With DFT-PBE, we obtain for Li4InVO6 in Cm (remark: doubtful) a direction-averaged hole mass m_h (harmonic mean) of 2.509 m_e.
With rev-vdW-DF2, we obtain for BiBr3 in P6322 (ε_biax = -4.5% in the (0001) plane, all other strains zero) a direction-averaged hole mass m_h (harmonic mean) of 3.816 m_e, an energy relative to the unstrained structure of 29.80 meV/atom and a mean in-plane stress (negative in compression) of -3.627 GPa.
With DFT (LDA), we obtain for ScAlO3 in R32 (+2% uniaxial strain parallel to [0001]) (remark: doubtful) a direction-averaged hole mass m_h (harmonic mean) of 1.729 m_e.
Calculations on Si3GeO8 in C2 with AM05 yield a direction-averaged hole mass m_h (harmonic mean) of 2.385 m_e.